DFT results

- DyZnGa (space group P63/mmc), (11-24) surface: r2SCAN meta-GGA surface energy 1.34 J/m²
- La2Fe2Co15 (space group R-3m), (10-11) surface: r2SCAN meta-GGA surface energy 1.65 J/m²
- Al3FeLu2(11-20) surface (space group R-3m): r2SCAN meta-GGA surface energy 1.63 J/m²
- CsK2Au3Sb2 (space group R-3m), (0001) surface: r2SCAN+rVV10 (remark: may be polar) surface energy 0.46 J/m²
- SnRhNb half-Heusler(311) surface: r2SCAN meta-GGA (remark: may be polar) surface energy 2.10 J/m²
- D024 Pd3Ti(0001) surface: r2SCAN meta-GGA surface energy 1.72 J/m²
- Sc4C3(211) surface (space group I-43d): r2SCAN+rVV10 (remark: may be polar) surface energy 2.17 J/m²
- half-Heusler GaLiSi(100) surface: r2SCAN meta-GGA (remark: may be polar) surface energy 0.94 J/m²
- NiMnF6 (space group R-3), (0001) surface: r2SCAN+U surface energy 0.61 J/m²
- cubic CdS(110) surface (space group F-43m): r2SCAN meta-GGA surface energy 0.46 J/m²
- SnHgAg2SeS3(001) surface (space group Cm): r2SCAN meta-GGA (remark: may be polar) surface energy 0.82 J/m²
- ZnMg2P2(0001) surface (space group P3m1): r2SCAN+rVV10 surface energy 0.84 J/m²